Simulation summary

When Sc<sub>Si</sub>–O<sub>i</sub> in 4H-SiC (4H polytype, charge +1, spin 1, on the quasi-cubic site of Si, about C1 symmetry, nucleus: Si with 4 C at 1.85 to 1.88 Å, 3.76 Å from the atom with the most spin) is calculated with DD-PBE0 on HSE06 geometries (remark: the ground state is unsure), the ∫(ρ↑ − ρ↓) dV over the atom's Voronoi cell is 0.000 electrons.
We ran r²SCAN on HSE06 geometries on Sr on Hf's site next to a vacancy of O in HfO2 in Pca21 (charge +1, spin 1/2, on the O site with 3 Hf at a mean 2.10 Å, about C1 symmetry, nucleus: O with 3 Hf at 2.12 to 2.16 Å and 1 Sr at 2.72 Å, 2.66 Å from the atom with the most spin) (remark: this charge is never the stable one; the electron may be partly the host's own) and found that its ∫(ρ↑ − ρ↓) dV over the atom's Voronoi cell is 0.026 electrons.
We ran PBEsol on HSE06 geometries on W<sub>Ga</sub> in wurtzite GaN (charge +1, spin 1, about C3v symmetry, nucleus: W with 4 N at 1.98 to 2.03 Å, part of the defect and with the most spin) and found that its ∫(ρ↑ − ρ↓) dV over the atom's Voronoi cell is 1.331 electrons.
We ran HSE on Ti<sub>La</sub> in hexagonal La<sub>2</sub>O<sub>3</sub> (charge 0, spin 1/2, about Cs symmetry, nucleus: La with 7 O at 2.34 to 2.73 Å, 3.42 Å from the atom with the most spin, mean of 2 alike) and found that its ∫(ρ↑ − ρ↓) dV over the atom's Voronoi cell is 0.001 electrons and its f-electron spin density integrated over the atomic PAW sphere is 0.001 electrons.